crystal; theory; remark; result
Im-3m Li(110) on P63/mcm Ti5Si3(10-10), fit 2; r²SCAN+rVV10; -; "work of separation W_sep 1.92 J/m2; shortest distance across the interface 2.56 angstrom; contact potential across the interface -1.32 eV"
fcc Pt (100)/cubic Co2MnGa (110), lattice match 3; r²SCAN+rVV10; -; "work of separation W_sep 5.01 J/m2; shortest distance across the interface 2.53 angstrom; contact potential across the interface 1.05 eV"
cubic ZrN (100)/rhombohedral Ga2O3 (01-12); r²SCAN+rVV10; this method failed a lab check: work of separation; work of separation W_sep 1.57 J/m2
rutile RuO2 (100)/orthorhombic CaTiO3 (100), lattice match 2; r²SCAN+rVV10; this method failed a lab check: work of separation; work of separation W_sep 1.72 J/m2
Pm-3m TmMg(100) on P21/m MoTe2(001), fit 2; r²SCAN+rVV10; -; "work of separation W_sep 1.71 J/m2; shortest distance across the interface 2.83 angstrom; contact potential across the interface -1.63 eV"
rutile-type TiO2 (100) covered by Fe (110); r²SCAN+rVV10; this method failed a lab check: a work of adhesion's change between two substrates; "work of separation W_sep 1.82 J/m2; Wad (capped at 2γ_metal) 1.82 J/m2; contact angle 111 degrees"
tetragonal CuAlS2 (101)/ferroelectric orthorhombic HfO2 (210); r²SCAN+rVV10; -; "work of separation W_sep 1.95 J/m2; shortest distance across the interface 1.80 angstrom; interface dipole barrier 1.71 eV"
stannite Cu2CdSnTe4 (001)/tetragonal GeO2 (100); r²SCAN+rVV10; -; "work of separation W_sep 0.431 J/m2; shortest distance across the interface 2.14 angstrom; interface dipole barrier -0.893 eV"
hexagonal Zr (0001)/rhombohedral Sb2Te3 (0001); r²SCAN+rVV10; this method failed a lab check: work of separation; work of separation W_sep 1.71 J/m2
cubic ErSb (100)/cubic Ti2C (100); r²SCAN+rVV10; -; "work of separation W_sep 2.17 J/m2; shortest distance across the interface 2.43 angstrom; contact potential across the interface 0.281 eV"
hexagonal MoSe2 (0001)/tetragonal Sr4P2O (001); r²SCAN+rVV10; -; "work of separation W_sep 0.498 J/m2; shortest distance across the interface 3.14 angstrom; interface dipole barrier 1.05 eV"
α-Zn2SiO4 (21-31)/rhombohedral Sb2Te3 (0001); r²SCAN+rVV10; -; "work of separation W_sep 0.450 J/m2; shortest distance across the interface 2.65 angstrom; interface dipole barrier 1.13 eV"
R-3m KLuS2(0001) on F-43m GaAs(111)B, fit 2; r²SCAN+rVV10; -; "work of separation W_sep 0.655 J/m2; shortest distance across the interface 2.27 angstrom; interface dipole barrier -4.45 eV"
cubic BaZrO3 (110)/cubic ZnS (110); r²SCAN+rVV10; -; "work of separation W_sep 1.15 J/m2; shortest distance across the interface 1.90 angstrom; interface dipole barrier -1.66 eV"
rhombohedral Ca2PI (10-14)/cubic InP (110); r²SCAN+rVV10; -; "work of separation W_sep 0.797 J/m2; shortest distance across the interface 2.72 angstrom; interface dipole barrier -1.51 eV"
cubic CdSe (110)/rhombohedral CuGaO2 (01-12); r²SCAN+rVV10; -; "work of separation W_sep 0.770 J/m2; shortest distance across the interface 2.44 angstrom; interface dipole barrier 0.282 eV"
cubic LaTe (100)/zircon-type YVO4 (110); r²SCAN+rVV10; this method failed a lab check: work of separation; work of separation W_sep 1.10 J/m2
orthorhombic LaGaO3 (110)/TiO2 (101) (P42/mnm); r²SCAN+rVV10; -; "work of separation W_sep 1.81 J/m2; shortest distance across the interface 1.88 angstrom; interface dipole barrier -1.29 eV"
cubic HfO2 (111)/cubic ZrO2 (111); r²SCAN+rVV10; -; "work of separation W_sep 2.68 J/m2; shortest distance across the interface 2.17 angstrom; interface dipole barrier 0.209 eV"
I-42m Ag2ZnSnS4(103) on I-42d CuInSe2(101); r²SCAN+rVV10; -; "work of separation W_sep 0.727 J/m2; shortest distance across the interface 2.22 angstrom; interface dipole barrier 0.407 eV"
hexagonal GaN (11-20)/orthorhombic InGaN2 (010) [wurtzite (10-10)]; r²SCAN+rVV10; -; "work of separation W_sep 1.98 J/m2; shortest distance across the interface 1.54 angstrom; interface dipole barrier -0.269 eV"
bcc Na (100)/L12 ScRh3 (100); r²SCAN+rVV10; -; "work of separation W_sep 1.81 J/m2; shortest distance across the interface 2.81 angstrom; contact potential across the interface -2.27 eV"
trigonal Te (10-10)/tetragonal CuInSe2 (101); r²SCAN+rVV10; -; "work of separation W_sep 0.325 J/m2; shortest distance across the interface 2.53 angstrom; interface dipole barrier -0.413 eV"
Pm-3m BaNbO3(111) on Pnma Tl2BeF4(100); r²SCAN+rVV10; this method failed a lab check: work of separation; work of separation W_sep 1.66 J/m2